DFT results

1. hexagonal ordered Zn₀.₂₅Mg₀.₇₅ in P6̄m2: HSE06 density of states within about 0.2 eV of the Fermi energy 0.321 states/eV per atom, average electron speed at the Fermi level 9.564 10⁵ m/s